Crystal  Symmetry  Case  Method  Result  experimental value
tetragonal Ba3CrO5  I4/mcm  -  r2SCAN+U  G-modulus 38 GPa; Young's modulus 99 GPa  -
orthorhombic Sn3Se4(310) slab  Cmmm  -  r2SCAN+rVV10  surface energy 0.27 J/m^2  -
orthorhombic Sc5Si2Te2  Cmce  -  r²SCAN  bulk elastic modulus 76 GPa  -
trigonal Mg2ZnP2  P3m1  -  G₀W₀@r2SCAN, before the exciton  computed QP gap Eg (G₀W₀, no e–h interaction) 1.89 eV  -
tetragonal diplatinum silicide  -  -  the RPA on formation and cohesion (on r2SCAN's orbitals)  cohesive energy E_coh from ACFDT-RPA 5.87 eV per atom; formation energy E_f at the RPA level -0.663 eV per atom  formation enthalpy -213.4 kJ/mol, or -0.73719 eV/atom
L12 ScAl3  Pm-3m  (110) surface  r²SCAN  workfunction 4.00 eV  -
wurtzite indium nitride  -  -  r2SCANh  computed bandgap energy 0.62 eV  band gap 0.7 eV (wurtzite, 298 K, approximate)
AgAlTe2  I-42d  (211) surface  r²SCAN  surface energy 0.41 J/m^2  -
orthorhombic Zr3NiO  Cmcm  -  r²SCAN  atomic volume 16.0 Å3/atom  -
monoclinic TiSn9O20  C2/m  -  r²SCAN  atomic volume 11.9 Å3/atom  -
cubic BaSrMgTeO6  F-43m  -  r²SCAN  density ρ 6.05 g/cm3; E_hull (compound itself excluded from the hull) 11 meV/atom; E_coh per atom 5.01 eV per atom  -
CaLa2SnN  P4/mmm  -  r²SCAN  bulk elastic modulus 70 GPa  -